Calculated properties

formula & symmetry & theory & remark & E_mix (ref. ZnSiN2 and MgSiN2, both Pna21) [meV/atom] \\
\hline
Mg3ZnSi4N8 & P1 & PBE & doubtful: it includes the strain energy of another functional's geometry & 0.009 \\